First-principles data

With DFT-r2SCAN, we obtain for N at the Ir(111)/TiN(111) coincidence interface with Ti-terminated TiN (one solute atom per 1.02 nm², with TiN strained 0.8% and 0.8% to fit a 16:13 surface-cell match at 13.9° rotation) (remark: not checked against measurements; an idealized interface, with no sites tried inside the TiN) a solute binding energy at the most stable site relative to an interstitial site in bulk Ir, negative if bound of -2.58 eV. With DFT-PBEsol, we obtain for C at the Σ5 (210)[001] symmetric tilt grain boundary in fcc Ir (one solute atom per 0.83 nm²) (remark: the same calculation in r2SCAN missed its lab check) a solute binding energy at the most stable site relative to an interstitial site in bulk Ir, negative if bound of -1.71 eV. With RPBE, we obtain for B segregant at the O-terminated Ir(111)/SiO2(0001) coincidence interface (SiO2 as α-quartz) (one solute atom per 0.83 nm², with SiO2 strained -0.4% and -0.4% to fit a 13:4 surface-cell match at 13.9° rotation) (remark: not checked against measurements; an idealized interface, with no sites tried inside the SiO2; the partner has distorted; a lower, rearranged form isn't counted) a solute binding energy at the most stable site relative to an interstitial site in bulk Ir, negative if bound of -2.97 eV. Calculations on C at the Ir/β-Si3N4 coincidence phase boundary, (111) plane of Ir against (0001) plane of β-Si3N4 (most compressed Ir site substituted (one solute per 1.60 nm²), 25:3 commensurate cells, misorientation 30°, Si3N4 strains 3.2% and 3.2%) with DFT-r2SCAN (remark: not checked against measurements; an idealized interface, with no sites tried inside the Si3N4; the solute relaxes over 1 Å off that site) yield a segregation energy relative to an interstitial site in bulk Ir (negative = favorable segregation) of -0.97 eV. Calculations on the H-decorated coherent Ir(111)/Ru(0001) interface (A = 0.77 nm² per solute, coincidence lattice of 1:1 surface meshes, azimuthal rotation 0°, Ru strained by 0.5% and 0.5%) with DFT-PBEsol (remark: not checked against measurements; an idealized interface, with no sites tried inside the Ru) yield a solute binding energy at the most stable site relative to an interstitial site in bulk Ir, negative if bound of -0.35 eV. Calculations on N at the Ir/TaN coincidence phase boundary, (111) plane of Ir against the Ta-terminated (0001) plane of WC-type TaN (one solute atom per 1.02 nm², with TaN strained 2.7% and 2.7% to fit a 16:13 surface-cell match at 13.9° rotation) with DFT-PBEsol (remark: not checked against measurements; an idealized interface, with no sites tried inside the TaN) yield a solute binding energy at the most stable site relative to an interstitial site in bulk Ir, negative if bound of -3.08 eV. With DFT-PBEsol, we obtain for N segregated to the coincidence interface between Ir(111) and Ti(0001) (A = 1.02 nm² per solute, coincidence lattice of 16:13 surface meshes, azimuthal rotation 13.9°, Ti strained by 2.7% and 2.7%) (remark: not checked against measurements; an idealized interface, with no sites tried inside the Ti; the interface's composition is only metastable; a lower structure may exist) a solute binding energy at the most stable site relative to an interstitial site in bulk Ir, negative if bound of -4.98 eV. Calculations on N at the metal/ceramic-type coincidence boundary joining Ir(111) to the Si-terminated (111) face of 3C-SiC (substituting for Ir 0.4 Å from the interface plane, one solute atom per 0.77 nm², matched at 4:3 surface cells, rotated by 30°, SiC strained by 1.9% and 1.9%) with DFT-r2SCAN (remark: not checked against measurements; an idealized interface, with no sites tried inside the SiC; the solute relaxes over 1 Å off that site) yield a segregation energy relative to an interstitial site in bulk Ir (negative = favorable segregation) of -0.88 eV. Calculations on H at the coincidence interface of Ir(111) with two sheets of graphene (one solute atom per 0.83 nm², matched at 13:16 surface cells, rotated by 13.9°, graphene strained by -0.5% and -0.5%) with RPBE+D4 (remark: not checked against measurements; an idealized interface, with no sites tried inside the graphene) yield a solute binding energy at the most stable site relative to an interstitial site in bulk Ir, negative if bound of -1.32 eV.